Simulation summary

crystal & case & theory & remark & ⟨d(O–Si)⟩ for bonds to the surface [Å] & average Bader partial charge of the largest surface-bound fragment of a molecule [e] & μ$_{cell}$(inhibited) − μ$_{cell}$(uninhibited), positive for the positive end outward [e Å] \\
\hline
a-Si$_{3}$N$_{4}$ surface bearing 4.3 NH$_{2}$ groups and 4.3 NH groups per nm² & full inhibitor layer of butyltrihydroxysilane (bound by Si(nBu)(OH)3 + NH2* → SiC4H11O3* + NH3), 1.16 nm² cell, 3.4 molecules per nm² & r²SCAN+rVV10 & one patch of a glass that a learned potential made; the slab has a lower form & 1.63 & -0.87 & -0.74 \\
amorphous SiO2 with 4.1 OH per nm² & full inhibitor layer of butylphosphonic acid (bound by BuPO3H2 + OH* → PC4H10O3* + H2O), 1.45 nm² cell, 3.4 molecules per nm² & r²SCAN+rVV10 & one patch of a glass that a learned potential made; the reference surface relaxed to a lower form; the slab has a lower form & 1.62 & -0.83 & 0.11 \\